Computed values

According to r2SCAN, YTlSnI<sub>6</sub> (space group P312) has a crystal density of 4.701 g/cm^3, a mean nearest-neighbour distance of 3.109 angstrom, a cell length a of 7.982 angstrom, a c-axis lattice parameter of 7.512 angstrom and an average distance from the Sn site to its 6 nearest neighbors of 3.175 angstrom.